crystal & space group & system & functional & remark & result \\
\hline
rhombohedral AlGa₂LuS₆ & R3 & under biaxial strain of +1.5% in the (0001) plane & MACE-MPA-0+D3(BJ) (machine-learned potential) & - & energy difference ΔE with respect to the unstrained lattice 4.538 meV atom⁻¹; average in-plane stress (tensile positive) 2.489 GPa \\
orthorhombic CuPtCoMn & Pmmm & - & PBEsol & doubtful & total magnetic moment per atom 1.2 μB per atom \\
monoclinic MgBaF₂I₂ & Cm & - & RPBE & - & effective mass of electrons 0.46 m₀ \\
orthorhombic tantalum(V) nitride & - & - & PBE & - & theoretical E_gap 1.2 eV \\
hexagonal Fe₃Hf₇B₂C₆ & P6/mmm & - & PBE & - & formation energy from the elements -0.2 eV/atom \\
monoclinic WHfO₅ & Pm & +2.25% uniaxial deformation along [100] & PET-OMAD-S (machine-learned potential) & - & energy difference ΔE with respect to the unstrained lattice 3.324 meV atom⁻¹; uniaxial stress (+ tensile, − compressive) 3.166 GPa \\
hexagonal CrLaP₃ & P6₃/mmc & - & PBE & - & V/N 18 Å³/atom \\
rhombohedral Fe₃RuSi₄ & R3 & +1% (0001) biaxial strain, out-of-plane dimension fixed & PBEsol & - & energy difference ΔE with respect to the unstrained lattice 3.709 meV atom⁻¹; average in-plane stress (tensile positive) 5.279 GPa \\
WSeTe & - & ultrathin sheet & HSEsol & doubtful & E_vac − E_VBM 5.0 eV \\
rhombohedral BiCuTe₂ & R-3m & - & PBEsol & - & electronic DOS in a window of about ±0.2 eV centered on the Fermi energy 0.347 states/eV per atom; mean Fermi velocity ⟨vF⟩ 7.105 10⁵ m/s \\
NiAl2 & P-3m1 & - & PBEsol & doubtful: differences from other cells or methods may come from unequal k-meshes, smearings or other settings & lowest ω_opt(Γ) (< 0 if imaginary) 170.6 cm-1 \\
cubic InB₃Sb₄ & P-43m & - & RPBE+D3 & without LO-TO splitting & highest optical phonon frequency at Γ 507 cm-1 \\
trigonal Sn₃SeTe₂ & P-3m1 & - & PBEsol & - & V/N 29 Å³/atom \\
cubic ZnMgAl₄O₈ & F-43m & under biaxial strain of +2% in the (111) plane & SevenNet-l3i5 (machine-learned potential) & - & V/N 10 Å³/atom \\
Ge2V2Te5 & P-3m1 & - & PET-OMat-S (machine-learned potential) & - & second-order elastic constant C44 17.10 GPa \\
tetragonal NbTiCa₂O₆ & P4/mmm & - & PBEsol & - & V/N 12 Å³/atom \\
Sn3Ge5 & Pm & +0.5% biaxial strain in the (001) plane & PBEsol & - & theoretical E_gap 0.0 eV \\
trigonal ordered Sn₀.₁₂₅Si₀.₈₇₅ & P3m1 & using the GeSi₇ cell parameters & PBEsol & - & electronic DOS in a window of about ±0.2 eV centered on the Fermi energy 0.108 states/eV per atom \\
rhombohedral CoLiOSe & R3m & at 6 GPa & PBEsol & without LO-TO splitting & highest optical phonon frequency at Γ 435 cm-1 \\
tetragonal ordered Ga₀.₅In₀.₅N & P4/nmm & - & PBE & - & formation energy from the elements 0.2 eV/atom \\
3C-silicon carbide & F-43m & +2% (111) biaxial strain, out-of-plane dimension fixed & r²SCAN & - & energy difference ΔE with respect to the unstrained lattice 14.72 meV atom⁻¹; average in-plane stress (tensile positive) 11.47 GPa \\
LaFe3B4O12 & C2 & - & r²SCAN & - & maximum spin magnetic moment on a single atom 4.200 Bohr magnetons \\
rhombohedral aluminum carbide & R-3m & under biaxial strain of +2.4% in the (11-20) plane & SevenNet-l3i5 (machine-learned potential) & - & energy difference ΔE with respect to the unstrained lattice 13.71 meV atom⁻¹; average in-plane stress (tensile positive) 7.743 GPa \\
HfZrN & Pm & - & LAK & doubtful: it includes the strain energy of another functional's geometry & formation energy from the elements -1.3 eV/atom \\